First-principles data

Q: What does DFT (r2SCAN) give for a self-supporting film (orientation (10$\bar{1}$1), thickness 0.42 nm) of rhenium (No. 194) (4 atomic planes, top and bottom Re-terminated and truncated 0.35 Å above the next plane, [1$\bar{2}$10] transport at 300 K) (remark: not checked against measurements)?
A: The ballistic-limit G/W is 6.53 G₀/nm, the ballistic conductance per unit cross-sectional area is 1.20 ×10¹⁵ S/m², the ballistic conductance per unit area normalised by its bulk value is 1.08 and the σ/σ$_{bulk}$ in the constant relaxation time approximation with τ = τ$_{bulk}$ is 0.778.

Task: estimate the DFT-PBEsol result for antipolar orthorhombic Pbca Hf$_{0.75}$Zr$_{0.25}$O$_2$ with a titanium cation fraction of 3.12% (zero pressure, one Hf$_{23}$Zr$_8$TiO$_{64}$ SQS) (remark: not checked against measurements).
Answer: computed band gap E$_g$ (counting any defect levels) 3.09 eV

Q: What does harmonic transition-state theory on RPBE//rev-vdW-DF2 give for the reaction AlH3(N(CH3)3)* → AlH3* + N(CH3)3* on Al/Co-terminated CoAl(110) precovered with 6.6 Cl per nm² (cell cross-section 0.91 nm^2) (remark: the layer rearranges into a higher form than its reference, and a lower one may exist; no saddle was found on the path; may be too fast, as any rise to the separated fragments isn't counted)?
A: The decadic logarithm of the forward rate coefficient in s⁻¹ at 200 °C is 9.7, the decadic logarithm of the forward rate coefficient in s⁻¹ at 300 °C is 10.9 and the decadic logarithm of the forward rate coefficient in s⁻¹ at 400 °C is 11.7.

Task: estimate the DD-r²SCAN result for Re on Al's site in wurtzite AlN (P63mc) (net spin 2 μB at charge +2 and 1 μB at charge +1) (remark: such values missed their lab check).
Answer: E$_{em}$ for electron capture at q = +2 (vertical, if radiative) 3.00 eV, vertical absorption energy for exciting an electron from the defect at charge +1 to the conduction band 4.56 eV, vertical emission energy for recombination of a valence band hole with the defect in charge state +1 2.09 eV and optical ionization energy (vertical) for hole detrapping from charge +2 3.65 eV

Q: What does DFT-PBEsol give for the band of the Hf-S stretch of SH bonded to Hf (mixed with the torsion of SH bonded to Hf; one mode per cell) at the reacting site after the step O-HfBr3* + H2S → O-HfBr2(SH)* + HBr (earlier: HfBr4 binds at O-H and loses Br as HBr) on (101) surface of α-cristobalite SiO$_2$ with 4.9 Q³ silanols/nm² (supercell cross-section 1.6 nm²) (remark: the product may have lower forms)?
A: The mean bond distance of the stretching bonds is 2.463 Å.

Task: estimate the DFT (r2SCAN) result for cadmium selenide (No. 216) (under (111)[1$\bar{1}$0] shear, all other stress components relaxed).
Answer: length of the most stretched Cd–Se bond at 0% shear strain 2.654 Å, length of the most stretched Cd–Se bond at 1.4% shear strain 2.654 Å, length of the most stretched Cd–Se bond at 3.5% shear strain 2.655 Å, length of the most stretched Cd–Se bond at 7% shear strain 2.657 Å, length of the most stretched Cd–Se bond at 10.5% shear strain 2.660 Å and length of the most stretched Cd–Se bond at 14% shear strain 2.664 Å

Q: What does transition-state theory on RPBE with r²SCAN+rVV10's prefactor give for an isolated W adatom on Cu(100) with 25% Ni in the top layer (remark: not checked against measurements; functionals disagree on its spin; the added element's arrangement is assumed)?
A: The adatom hop rate per path along the easy diffusion direction at 25 °C is 3e-09 s⁻¹, the adatom hop rate per path along the easy diffusion direction at 100 °C is 5.2e-05 s⁻¹, the adatom hop rate per path along the easy diffusion direction at 250 °C is 3.6 s⁻¹ and the adatom hop rate per path along the easy diffusion direction at 400 °C is 1700 s⁻¹.

Q: What does rev-vdW-DF2 give for Pt(CH$_3$)$_2$(CO)$_2$ on the Si-terminated PtSi(011) surface (axes b < a < c) with a precoverage of 5.7 I per nm² (cell cross-section 1.58 nm^2) (remark: this method missed its lab check on clean surfaces; the surface itself rearranges)?
A: The adsorption energy E$_{ads}$ (negative = bound) is -0.43 eV.

Task: estimate the DFT (r2SCAN) result for bulk CdTe (F-43m) in which 3.12% of the cadmium sites are occupied by copper (impurity density 4.5×10²⁰ cm⁻³) (periodic dopant array, charge state q = 0, cell fixed to the undoped r2SCAN+rVV10 lattice, no SOC) (remark: not checked against measurements).
Answer: energy of the lowest VBM-derived level in the doped crystal relative to the undoped VBM -0.405 eV, spectral weight (SW) of the lowest of the levels split from the top of the valence band 12 %, dopant-induced energy shift of the second-lowest-lying state split from the valence-band edge 0.127 eV and VBM spectral weight (second split component from the bottom) 86 %

Q: What does hybrid DFT (HSE06) give for Si at the Al position complexed with an Al vacancy in zincblende aluminum arsenide (No. 216) (lowest formation energy configuration for each q) (remark: the spin is unsure; not checked against measurements)?
A: The ε(0/-1) − E$_{VBM}$ at ΔV/V = -1.5% (hydrostatic) is 0.771 eV, the ε(0/-1) − E$_{VBM}$ at ΔV/V = +1.5% (hydrostatic) is 0.805 eV, the E$_v$-referenced 0/-1 charge-state transition energy at +2% biaxial strain in the (001) plane, most favourable orientation is 0.725 eV, the Fermi level above E$_V$ at which the stable charge state changes between 0 and -1, for the lowest-energy defect orientation at -1% strain under uniaxial stress along [110] is 0.711 eV and the Fermi level above E$_V$ at which the stable charge state changes between 0 and -1, for the lowest-energy defect orientation at +1% strain under uniaxial stress along [110] is 0.780 eV.

Q: What does LAK with a full core hole on r²SCAN geometries give for an O atom (neighbours Ga at 1.90 Å (which has 4 O), Ga at 1.93 Å (4 O), Ga at 2.12 Å (5 O), In at 2.20 Å (6 O)) in amorphous In-Ga oxide (In:Ga = 1:5) (defect-free, quenched sample 7, 1 eV broadening, energy scale calibrated to ZnO's measured peak) (remark: such values missed their lab check; a learned potential made the glass)?
A: The E$_{onset}$ (O K-edge, σ = 0.25 Mb) is 532.95 eV, the O K-edge XAS intensity-weighted average energy (IWAE, 528–548 eV) is 538.71 eV, the E$_{peak}$ (O K-edge XAS, peak 1 of 2) is 534.5 eV and the position of the 2nd of 2 oxygen K-edge absorption peaks is 536.9 eV.

Task: estimate the DFT-PBEsol result for Ga at the C position in 4H-silicon carbide (4H, on C(h), q = 0, 2S = 1) (remark: rough, as its electronic state depends on the k-points; sensitive to a small gap between the defect's levels).
Answer: radial force constant of the shortest Ga–Si pair 15.3 eV/Å², Ga–Si stretching force constant for the 2nd nearest Si atom 13.2 eV/Å² and spring constant for stretching between gallium and the 3rd to 4th closest silicon atoms 12.5 eV/Å²

Q: What does PBEsol on r²SCAN geometries give for interstitial C (2.1 Å into the monoclinic HfO2(010) from the electrode's outer plane; nearest its centre are C at 0.0 Å, Ti at 1.9 Å and Hf at 2.1 Å) in a stack of metal-insulator-metal stack of monoclinic (010) HfO$_2$ with (001) TiN electrodes (remark: atoms' shifts narrowly missed their lab check; one small model of the interface; the stack has a lower, rebuilt form; includes a wider rearrangement of the stack; atoms move off their sites)?
A: The change in initial-state Ti 2p binding energy caused by the defect at one atom 1.9 Å from its centre is -0.10 eV, the defect-induced initial-state Hf 4f binding-energy shift for one atom 2.1 Å from the defect center (lower-valued of 2 site types at that distance) is -0.65 eV, the initial-state Hf 4f core-level shift (CLS) in binding energy due to the defect for a single atom at 2.1 Å from its centre (higher in value of 2 inequivalent sites there) is -0.08 eV, the change in initial-state Hf 4f binding energy caused by the defect at one atom 2.2 Å from its centre is -0.48 eV, the change in initial-state O 1s binding energy caused by the defect at one atom 2.6 Å from its centre is -1.39 eV and the defect-induced initial-state O 1s binding-energy shift for one atom 2.8 Å from the defect center (lower-valued of 2 site types at that distance) is -0.33 eV.

Q: What does r²SCAN+rVV10//rev-vdW-DF2 give for atomic H adsorbed on Si-terminated CoSi2(111) precovered with 3.4 (EtCp) per nm² (cell cross-section 1.49 nm^2) (remark: the same calculation in rev-vdW-DF2 missed its lab check on clean surfaces; the layer has a lower arrangement that the search missed)?
A: The formation energy relative to H$_2$(g) is -0.69 eV.

Task: estimate the DD-PBE0 on HSE06 geometries result for B at the Ga position complexed with Fe at the Ga position in hexagonal gallium(III) nitride (charge +1, spin 3, about C1 symmetry, nucleus: Ga with 4 N at 1.94 to 1.96 Å, 3.18 Å from the atom with the most spin) (remark: a state with opposed spins is lower; not HSE06's ground state; the isotropic part lacks core polarization).
Answer: A$_{iso}$(⁶⁹Ga) 5.68 MHz and axial hyperfine coupling constant b of ⁶⁹Ga (with A∥ = a + 2b) 0.99 MHz

Q: What does ωB97X-D3(BJ) give for the exchange reaction Rh(CH$_2$CHCH$_2$)(CO)$_2$(g) + Ga(CH$_3$)$_3$(g) → Rh(CH$_3$)(CO)$_2$(g) + Ga(CH$_2$CHCH$_2$)(CH$_3$)$_2$(g)?
A: The distance between the Rh and C atoms of the reacting bond in the first reactant is 2.17 Å, the Rh–C Mayer bond order in the first reactant (reacting bond) is 1.51, the Hirshfeld charge q_Rh in reactant 1 is 0.16 e, the separation between the Ga and C atoms of the second reactant's reacting bond is 1.97 Å, the Mayer's bond order for the reacting gallium-carbon bond in the second-listed reactant is 1.03 and the charge on the gallium centre in the second reactant by Hirshfeld partitioning is 0.52 e.

Q: What does r²SCAN-D4/SMD//B3LYP-D4 give for the aqueous oxidation of the Si-Si bond of SiF-Si across the dimer of a nine-atom cage cut from Si(100) and capped with H (a cluster model of silicon) by HO2⁻ (1 M etchant, +3 explicit H2O, multi-step oxidation) (remark: this method missed its lab check; the change with temperature is unreliable; rough, as its top isn't a saddle)?
A: The log10 k (Eyring, per bond, k in s⁻¹, 80 °C, 1 M etchant) is 7.5.

Task: estimate the rev-vdW-DF2//r²SCAN+rVV10 result for the etch step (*Ge)2GeI2 → the surface without it + GeI2(g) (GeI2 leaving; once the site has reacted with 1 HI) on Ge(111) whose top-layer Ge atoms each carry one H (1.25 nm^2 surface supercell) (remark: r2SCAN+rVV10 missed its lab check on barriers; the saddle may be that of another motion).
Answer: energy barrier 0.91 eV and overall energy barrier, desorption included (largest energy rise from any state to any later state) 1.46 eV

Q: What does RPBE give for one adsorbed tantalum atom at a step with a triangular microfacet (B type) on the (111) surface of aluminum (remark: the same calculation in r2SCAN+rVV10 missed its lab check on barriers; the adatom is metastable, as it's lower once it enters or rearranges the surface; it may sink or react before it hops)?
A: The activation energy for adatom hopping on the upper terrace is 0.170 eV.

Task: estimate the LAK on r²SCAN geometries result for beta-Ga$_2$O$_3$ (C2/m) containing 1.6×10²¹ lutetium atoms per cubic centimeter in place of 4.17% of its gallium atoms (r2SCAN cell dimensions of the dopant-free crystal, periodic neutral dopants on 6-coordinate sites with O ligands, local point group m, spin-orbit effects excluded) (remark: not checked against measurements).
Answer: Ω$_{cell}$ × rms electron–dopant matrix element M$_{kk}$′ for k and k′ 0.67 Å⁻¹ apart at 1.21 eV from the band edge 40 eV Å³

Task: estimate the hybrid DFT (HSE06) result for Mg on Hf's site next to W on Hf's site in HfZrO4 (Pc) (polar orthorhombic phase, Hf and Zr in alternate (001) planes, charge -2, spin 1, about C1 symmetry, nucleus: Mg with 6 O at 2.07 to 2.30 Å, part of the defect, 3.57 Å from the atom with the most spin) (remark: the isotropic part lacks core polarization).
Answer: isotropic hyperfine constant a(²⁵Mg) -0.81 MHz and anisotropic ²⁵Mg hyperfine coupling constant b (A∥ = a + 2b) -0.13 MHz

Q: What does G0W0@ωB97X-D3(BJ)//ωB97X-D3(BJ) give for gaseous CoCp(CO)(py) (name: carbonyl(cyclopentadienyl)(pyridine)cobalt) (remark: not checked against measurements; a ground state's spin is unsure)?
A: The binding energy of occupied level 1 counted down from the HOMO, degenerate levels counted once is 6.2 eV, the binding energy of occupied level 2 counted down from the HOMO, degenerate levels counted once is 6.5 eV, the binding energy of occupied level 3 counted down from the HOMO, degenerate levels counted once is 6.6 eV, the binding energy of occupied level 4 counted down from the HOMO, degenerate levels counted once is 7.1 eV, the binding energy of occupied level 5 counted down from the HOMO, degenerate levels counted once is 7.4 eV and the binding energy of occupied level 6 counted down from the HOMO, degenerate levels counted once is 7.9 eV.

Q: What does r²SCAN+rVV10 give for the reaction SiH4(g) → SiH3* + H* (dissociative adsorption; SiH3 goes to the As atom and H to the Ga atom) at two top atoms that face each other across a trough (bare Ga and bare As) on clean GaAs(110) (1.35 nm² cell)?
A: The ΔE$_{ZPE}$ of the intrinsic activation barrier (adsorbed state → TS) is -0.01 eV, the change in the transition-state energy on including ZPE, versus separated reactants is 0.03 eV, the ΔZPE_ads before reaction is 0.04 eV and the change in zero-point energy from the separated reactants to the product is 0.03 eV.

Task: estimate the r²SCAN+rVV10 result for the reaction Ga-O + HCl → Ga-Cl + H-O of one molecule with one Ga-O bond in Ga$_2$O$_3$ in the amorphous state (for cleavage of one 1.84 Å bond selected for a low transition-state energy, where the attacked Ga has 4 O neighbors and the departing O has 3 Ga neighbors, with angles of 94° and 118° to the bond at that O) (remark: this method missed its lab check on reaction energies; a learned potential made the glass; other bonds change too; the search is unsure in glasses with a metal; the molecule splits at another bond first; the attacked bond doesn't fully break).
Answer: energy change on reaction, starting from the free gas and the gas-free glass (negative when favoured) -0.51 eV

Q: What does rev-vdW-DF2 give for cyclo[CH$_2$CHCHCHCHCH] on Ru(10$\bar{1}$5) + 11.8 O/nm² (cell cross-section 1.35 nm^2) (remark: this method missed its lab check on clean surfaces; an adsorbed state may be short-lived; the search may have missed a lower arrangement of the layer)?
A: The formation energy relative to CH$_4$(g) and H$_2$(g) is 5.93 eV and the adsorption energy difference from the bare surface (positive if weaker) is 2.20 eV.

Q: What does hybrid DFT (HSE06) give for a substitutional Au atom complexed with the F interstitial in c-silicon (lowest formation energy configuration for each q) (remark: the spin is unsure)?
A: The formation energy relative to the unstrained crystal at -1.5% hydrostatic volume strain, defect charge 0 is 152 meV, the formation energy relative to the unstrained crystal at +1.5% hydrostatic volume strain, defect charge 0 is -150 meV, the change in defect formation energy at -1% strain under uniaxial stress along [110] for charge state 0, most favorable orientation is 6 meV and the change in defect formation energy at +1% strain under uniaxial stress along [110] for charge state 0, most favorable orientation is -122 meV.

Task: estimate the ωB97M-V/C-PCM//B3LYP-D4 result for H$_2$O$_2$/NH$_3$-mediated oxidation of the Ge-Ge bond of Ge(GeH$_3$)$_3$-GeH$_3$ (cluster model for Ge) in water (concerted oxidation pathway, 3 extra explicit waters, 1 mol L⁻¹ pre-associated etchant) (remark: this method missed its lab check; the change with temperature is unreliable; probably too high, as this functional overestimates saddles with a long O-O bond; ωB97M-V's barriers for Ge and SiGe are far above those from measured etch rates).
Answer: log10(k$_{Eyring}$/s⁻¹) per bond at 80 °C with 1 mol/L pre-associated etchant -11.7

Task: estimate the DFT (r2SCAN) result for an O-vacancy defect with 2 added F near the interface of amorphous SiO$_2$ on amorphous InGaZnO$_4$, model 2 (1.2 Å into the a-InGaZnO$_4$ from interface 1) (remark: one site in one model; the defect moves or rebonds away from this site; a nearby site is lower; a lower state of another sort isn't counted; a lower structure may be missing; not checked against measurements).
Answer: binding energy (positive if bound) relative to 2 separate atoms of interstitial F 7.0 Å into the amorphous InGaZnO$_4$, Fermi level at the VBM of amorphous InGaZnO$_4$ 2.76 eV

Task: estimate the DD-RSH-CAM result for the Pd interstitial in orthorhombic germanium monoselenide (remark: a lower state may be missing; a charge may not be stable; unreliable, as a larger cell changes the relaxation energy greatly; this method missed its lab check on levels).
Answer: relaxation energy for electron capture in charge state +1 0.23 eV and average phonon energy for electron capture in charge state +1 18 meV

Q: What does PBEsol ΔSCF on r²SCAN+rVV10 geometries give for a C atom (in C10H9Ni; bonded to H, 2 C and Ni; one of 4 alike) of reacted NiCp2 (split into C10H9Ni (on Mo) and H (on Mo)) on pristine Mo(110) (adsorbed at a surface density of 0.89 × 10¹⁴ per cm²) (remark: not checked against measurements; other products may be lower)?
A: The XPS chemical shift of C 1s vs. C bonded to 4 H in CH$_4$(g) (adsorbate-free surface work function added) is -1.86 eV.

Q: What does RPBE on r²SCAN geometries give for Ru diffusion by exchange with a vacancy in titanium trialuminide (No. 139) (Ru_Al + V_Al start, lowest-energy pair with Ru on the Ti site, rich limits from the elemental phases or spontaneous vacancy formation, competing phases ignored) (remark: the same calculation in r2SCAN missed its lab check; an upper bound; diffusion in real samples may be far faster)?
A: The activation energy of diffusion with equilibrium vacancies, Ti-rich is 2.50 eV and the activation energy of diffusion with equilibrium vacancies, Al-rich is 3.02 eV.

Task: estimate the RPBE result for O on S's site next to Se on S's site in 2H-MoS2 (P63/mmc) (2H polytype, at the measured lattice, charge 0, C1 symmetry, local vibrational mode: the highest of 4).
Answer: harm. freq. 533 cm-1